Computed values

[r2SCAN+U] V12O29 (C2/m) (remark: the magnetic order is undecided): magnetic moment = 0.0 μB/atom
[derived from G0W0 from HSE06] RuP3 (P-1): one-shot GW bandgap correction ΔEg on top of HSE06 = -0.22 eV
[G0W0 from r2SCAN] lithium orthoantimonate (Li3SbO4) (P2/c): computed Eg,dir − Eg (G0W0, no excitonic effects) = 0.09 eV
[DFT (r2SCAN)] Ti2ZrC3 (P-3m1): average volume per atom = 11 Å^3/atom
[derived from r2SCAN and from AFQMC on cohesion (with the RPA's size correction)] ScB3O6 (C2): AFQMC cohesive energy per unit volume = 0.588 eV/Å³
[DFT (r2SCAN)] Zn2GdLiGe2 (P63/mmc): ΔEf = -0.5 eV atom⁻¹
[DFT (r2SCAN)] Sr2MgH6 (P-3m1): average volume per atom = 12 Å^3/atom
[DFT (r2SCAN)] Mn3Co3Ga2 (R3m): density = 8.22 g/cm3, energy relative to competing phases = -4 meV atom⁻¹, cohesion energy = 3.95 eV atom⁻¹, total density of states (TDOS) at EF = 0.29 per eV per atom
[RPBE against the same mixture relaxed again] SbSe2 (C2/m), compare: mixture: RPBE energy relative to the mixture of competing phases = 4 meV atom⁻¹
[DFT (r2SCAN)] Y2Ir2Ge (C2/c), (001) surface: work function Φ = 3.2 eV
[DFT (r2SCAN)] CuAg2SbS4 (I-42m): density = 4.91 g/cm3, energy relative to competing phases = 33 meV atom⁻¹, cohesion energy = 3.20 eV atom⁻¹, total density of states (TDOS) at EF = 0.00 per eV per atom
[DFT (r2SCAN)] Fe3Rh (P4/mmm), (210) surface: work function Φ = 4.1 eV
[DFT (r2SCAN)] InTi3O (Cmcm): magnetic moment = 0.0 μB/atom
[DFT (r2SCAN)] (001)-oriented Th2YSi2 surface (P4/mbm): γ_surf = 1.4 J m⁻²
[hybrid DFT (HSE06)] HfPS (Immm): computed band-gap energy = 0.0 eV
[r2SCAN+rVV10] Cr3Tl2Te6 (C2/m): average volume per atom = 30 Å^3/atom